Computed values

## amorphous gallium-zinc oxide (5:1 Ga:Zn), Ga atom (bonded to 4 O; 2.52 Å from the defect) at an O vacancy with one H 2.8 Å away (charge -1; as H on metal; the missing O was bonded to 3 Ga; the metals nearest to the vacant site are Ga at 1.5 Å, Ga at 1.6 Å, Ga at 2.3 Å, Ga at 2.9 Å and Ga at 3.1 Å)
r2SCAN results
remark: not checked against measurements; a learned potential made the glass; metals trap two of the electrons; without the cell's charged background, about 0.2 eV higher per unit of positive charge; with the core hole its sign may differ
initial-state Ga 1s core-level binding energy shift relative to the Ga average in the defect-free film: -0.34 eV
Ga 1s binding energy shift in the initial-state approximation, relative to the same atom without the defect: -0.37 eV

## amorphous indium-gallium oxide (1:2 In:Ga), Ga atom (bonded to 4 O; 2.64 Å from the defect) at interstitial H (charge -1; as H on metal; nearest metals In at 1.8 Å, In at 1.9 Å, Ga at 2.6 Å, Ga at 3.0 Å and Ga at 3.1 Å)
r2SCAN results
remark: not checked against measurements; a learned potential made the glass; usually not the lowest form at this charge; includes a lasting rearrangement of the glass; without the cell's charged background, about 0.2 eV higher per unit of positive charge; with the core hole its sign may differ
initial-state Ga 1s core-level binding energy shift relative to the Ga average in the defect-free film: 0.10 eV
Ga 1s binding energy shift in the initial-state approximation, relative to the same atom without the defect: -0.08 eV